ZrCuGe (space group Pnma) by DFT-r2SCAN => average volume per atom 16.1 Å^3/atom
ordered In<sub>0.6</sub>Al<sub>0.4</sub>P<sub>0.8</sub>As<sub>0.2</sub> (space group No. 44) by DFT-r2SCAN => average volume per atom 24.0 Å^3/atom